beta-NaFeO2-type zinc germanium dinitride, +3% shear strain between [001] and [010] by PBE+D3(BJ) => hole conductivity effective mass (directional harmonic mean) 0.449 m_e, elastic strain energy 2.667 meV/atom, τ 2.549 GPa
GeSi11 (space group C2), +2.25% shear strain between [100] and [010] by PBEsol => hole conductivity effective mass (directional harmonic mean) 0.203 m_e
chromium orthoniobate (space group I-4m2), -0.5% biaxial strain in the (110) plane by PBEsol => DOS near EF (about ±0.2 eV) 0.141 states/eV per atom, spin polarisation of the electronic states near the Fermi level 69.42 %, elastic strain energy 0.425 meV/atom, mean biaxial stress (tension positive) -1.004 GPa
Zn2SSe (space group P3m1), at 3 GPa by Stillinger-Weber (force field) => V/N 20.6 A^3/atom